{"compound": "4H-silicon carbide", "system": "chromium incorporated on the carbon sublattice (CrC), 4H polytype, quasi-cubic (k) C site, neutral, 2 unpaired electrons, Cr relaxed off the site, like an interstitial beside a vacancy", "method": "HSE06", "remark": "from a small supercell, whose images affect the defect strongly", "chromium–silicon separation (3 closest Si atoms neighbouring Cr or its initial position) [angstrom]": 2.13, "k_stretch(Cr–Si) for the 3 nearest Si neighbouring Cr or its starting site [eV/Å²]": 15.7, "d(Cr–C) for the nearest C atom among the neighbours of Cr and of its original site [angstrom]": 2.24, "Cr–C stretching force constant for the nearest C among the neighbors of Cr and of its initial site [eV/Å²]": 5.0, "d(Cr–C) for the 2nd–3rd closest C neighboring Cr or its starting site [angstrom]": 2.29, "Cr–C bond-stretching force constant k (2nd–3rd closest C among the neighbours of Cr and of its original site) [eV/Å²]": 3.4}